Simulation summary

When chlorine substituting for carbon neighboring the nitrogen interstitial in 4H-silicon carbide in P63mc (4H polytype, C(h) site, q = -1, S = 1/2, symmetry ~Cs) is calculated with PBEsol on HSE06 geometries, the net spin on all the C atoms is 0.37 electrons, the net spin on all the Cl atoms is 0.02 electrons, the net spin on all the N atoms is 0.01 electrons and the net spin on all the Si atoms is 0.61 electrons.